DFT results

Q: What does r2SCAN ΔSCF on r2SCAN+rVV10 geometries give for a C atom (in C14H17Ru; bonded to 2 H and C, and to Ir of the surface) of the adsorbed product of the step Ru(EtCp)2 → C14H17Ru* + H* (Ru(EtCp)2 dissociates at a C-H bond of an ethyl's CH3) on uncovered (111) face of iridium (coverage 0.98 × 10¹⁴ cm⁻²) (remark: its lab check passed, but had no case like this; the product may have lower forms)?
A: The core-level C 1s binding energy (from the Fermi level, calibrated to one measured line) is 283.11 eV.

Q: What does PBEsol ΔSCF on r2SCAN+rVV10 geometries give for a C atom (in a molecule with no bond to the surface; bonded to O and 2 C; one of 2 alike) of intact adsorbed hexafluoroacetylacetone (enol) on non-crystalline SiO2 carrying 4.1 OH per nm² of surface (coverage 0.69 × 10¹⁴ cm⁻²) (remark: its lab check passed, but had no case like this; one small patch, and a learned potential made the glass; the surface is metastable, as it has a lower form)?
A: The core-level C 1s binding energy (from the vacuum level of the adsorbate-free surface, calibrated to one measured line) is 293.63 eV.

Task: estimate the PBEsol ΔSCF on r2SCAN+rVV10 geometries result for a C atom (in C4H12NSi; bonded to 3 H and Si; one of 2 alike) of the adsorbed product of the step O-H* + SiMe2(NMe2)2 → O-SiMe2(NMe2)* + HNMe2 on hydroxyl-covered (0001) face of alpha-Al2O3 bearing 15.3 bridged OH groups per square nanometre (coverage 0.73 × 10¹⁴ cm⁻²) (remark: its lab check passed, but had no case like this; the product may have lower forms).
Answer: core-level C 1s binding energy (from the vacuum level of the adsorbate-free surface, calibrated to one measured line) 288.69 eV

Task: estimate the RPBE ΔSCF on r2SCAN+rVV10 geometries result for a C atom (bonded to 3 H and C) of intact adsorbed Si(nPr)Cl3 on Ru(0001) with one hcp-bound O atom per four top-layer Ru atoms (2×2 periodicity) (coverage 0.99 × 10¹⁴ cm⁻²) (remark: its lab check passed, but had no case like this; at best metastable, as a reacted form is lower).
Answer: core-level C 1s binding energy (from the Fermi level, calibrated to one measured line) 284.24 eV

Q: What does RPBE ΔSCF on r2SCAN+rVV10 geometries give for a C atom (bonded to 3 H and B) of intact adsorbed BMe3 on RuAl(110) (clean surface) (coverage 1.00 × 10¹⁴ cm⁻²) (remark: its lab check passed, but had no case like this)?
A: The core-level C 1s binding energy (from the Fermi level, calibrated to one measured line) is 283.40 eV.

Q: What does PBEsol ΔSCF on r2SCAN+rVV10 geometries give for a C atom (bonded to 2 H, C and S) of intact adsorbed BuSH on hydroxylated monoclinic HfO2(-111), with 2.3 terminal OH and 2.3 bridging OH per nm² (coverage 0.76 per nm²) (remark: its lab check passed, but had no case like this)?
A: The core-level C 1s binding energy (from the vacuum level of the adsorbate-free surface, calibrated to one measured line) is 290.48 eV.

Q: What does PBEsol ΔSCF on r2SCAN+rVV10 geometries give for a C atom (bonded to 3 H and C; one of 2 alike) of intact adsorbed ZnEt2 on bare amorphous InGaZnO4 (coverage 0.86 per nm²) (remark: its lab check passed, but had no case like this; one small patch, and a learned potential made the glass; at best metastable, as a reacted form is lower)?
A: The core-level C 1s binding energy (from the vacuum level of the adsorbate-free surface, calibrated to one measured line) is 290.07 eV.

Q: What does r2SCAN ΔSCF on r2SCAN+rVV10 geometries give for a C atom (in C7H10Ru; bonded to 3 C and Ru) of the adsorbed product of the step Si-H* + Ru(EtCp)(dmpd) → Si-Ru(EtCp)* + Hdmpd (dmpd = 2,4-dimethylpentadienyl) on Si(100)-(2×1), with one H on each dimer atom (coverage 0.85 per nm²) (remark: its lab check passed, but had no case like this; the product may have lower forms; less sure, as electrons probably drifted into a level that the hole pulls down)?
A: The core-level C 1s binding energy (from the vacuum level of the adsorbate-free surface, calibrated to one measured line) is 289.79 eV.